Simulation summary

lead germanide PbGe (No. 216)
functional: PET-OMAD-S (machine-learned potential)
E_f: 0.3 eV atom⁻¹

intermetallic Zr2Au (No. 139)
functional: DFT (PBE)
E_f: -0.4 eV atom⁻¹

MoAlSi (P3212)
functional: DFT-LDA
remark: doubtful: it includes the strain energy of another functional's geometry
E_f: -0.4 eV atom⁻¹

HfSnSe3S (No. 1)
functional: DFT (PBEsol)
E_f: -0.8 eV atom⁻¹

Y4BiSb3 (Pm-3m)
functional: DFT (r2SCAN)
E_f: -1.3 eV atom⁻¹

Au5CuSn6 (P-3m1)
functional: PBE+D3(BJ)
remark: doubtful: it includes the strain energy of another functional's geometry
E_f: -0.1 eV atom⁻¹

intermetallic LuAl3 (No. 194)
functional: r2SCAN+SOC
E_f: -0.4 eV atom⁻¹

HfZrBr8 (P2)
functional: DFT-LDA
remark: doubtful: it includes the strain energy of another functional's geometry
E_f: -1.7 eV atom⁻¹